## MgYIr₄ [F4̄3m, #216]
r2SCAN results
lowest zone-center optical phonon frequency (negative if imaginary): 44.46 cm^-1

## HgWO4 [I41/a]
r2SCAN results
remark: doubtful: the cell is unstable against strain in DFT
G_VRH: 10.47 GPa
E_Hill: 30.36 GPa
c11: 134.1 GPa
c12: 83.69 GPa
c13: 83.55 GPa
c33: 128.3 GPa

## Hf₃Si₃N₈ [C2, #5]
GLLB-SC results
CBM effective mass: 0.73 mₑ

## In₂GaTe₂S [P4mm, #99], under 2 GPa pressure
rev-vdW-DF2 results
volume per atom: 27.2 Å³ per atom